intermetallic Ca2Pd2Pt (space group C2/c, No. 15); r²SCAN; interband part of Im ε(ω) at a photon energy of 3 eV: 11; interband part of Im ε(ω) at a photon energy of 5 eV: 7.0
calcium lead manganese chloride (CaPbMnCl6) (space group P-31c, No. 163); r2SCAN+U+rVV10 shifted to the HSE06 gap; direct absorption onset at α = 1 μm⁻¹: 4.79 eV; calculated absorption edge offset above Eg: 0.08 eV; direct absorption onset at α = 10 μm⁻¹: 4.99 eV; direct absorption coefficient at 589 nm: 0.00 per μm; ideal solar cell efficiency for a 0.5 μm thick absorber with direct absorption only: 0.0 %
magnesium cadmium selenide (Mg3CdSe4) (space group P-43m, No. 215); r2SCAN+rVV10; bulk modulus B0: 51 GPa
intermetallic Sm3Mn4Sn4 (space group Immm, No. 71); r²SCAN (remark: 4f levels left out); calculated Eg (with SOC): 0.00 eV